DFT results

Compound & System & Theory & Remark & Result \\
\hline
W(110) (clean surface) & reaction Hf(NMe2)4 → Hf(NMe2)3* + NMe2* (Hf(NMe2)4 = tetrakis(dimethylamido)hafnium) at a full inhibitor layer of acetic acid (bound by AcOH → C2H3O2* + ½ H2; 7.4 per nm²), 1.48 nm² of surface per supercell & optB88-vdW//r2SCAN+rVV10 & not checked against measurements; from a constrained structure, not a true saddle; the inhibitors move aside, over an unknown barrier & transition-state energy referenced to the reactants at infinite separation 5.86 eV; ETS − EIS, with the adsorbed state as initial state (IS) 6.63 eV; TS energy on the inhibited surface relative to that on the uninhibited surface, each at its best site 8.82 eV \\
the reaction MoF5(g) + 5/3 (CH3)3CNH2(g) → Mo(s) + 5/3 CH3C(CH2)CH3(g) + 5/6 N2(g) + 5 HF(g) & - & ωB97M(2) with measured sublimation enthalpies & the same calculation in ωB97M-V missed its lab check & ΔH_298K for the reaction 1.51 eV \\
hexagonal cadmium sulfide & Ge incorporated on the Cd sublattice & HSE06 hybrid DFT & - & trap level Et − Ev (0/2+) 1.50 eV; trap depth Ec − Et (0/2+) 0.73 eV \\
low-density non-crystalline InGaZnO4 (mass density 5.53 g/cm³) & O atom (bonded to 1 In, 1 Ga and 2 Zn; 3.45 Å from the defect) at an O vacancy holding one H (charge -1; as H on metal; the missing O was bonded to 2 In and 1 Ga; nearest metals In at 1.4 Å, In at 2.1 Å, Ga at 2.7 Å, Ga at 3.2 Å and Zn at 3.2 Å) & r2SCAN meta-GGA & not checked against measurements; a learned potential made the glass; it may ionize in a larger cell; metals trap two of the electrons, and in HSE06 such forms are almost never as stable as charge +1; without the cell's charged background, about 0.2 eV higher per unit of positive charge; with the core hole its sign may differ & initial-state chemical shift of the O 1s binding energy from its mean in the defect-free film -0.27 eV; initial-state oxygen 1s core-electron binding energy minus that of the same atom without the defect -0.21 eV \\